- Zr5S2Se6Te2 (space group P3m1): HSE06 hybrid DFT D(E) averaged from about 0.4 eV below to about 0.4 eV above E_F 0.155 states/eV per atom
- rock-salt ZrN (space group Fm-3m): optB88-vdW D(E) averaged from about 0.4 eV below to about 0.4 eV above E_F 0.340 states/eV per atom
- CoAl (space group R-3m): HSE06 hybrid DFT D(E) averaged from about 0.4 eV below to about 0.4 eV above E_F 0.255 states/eV per atom
- La6Zn4AlIn (space group I4/mmm): HISS D(E) averaged from about 0.4 eV below to about 0.4 eV above E_F 0.752 states/eV per atom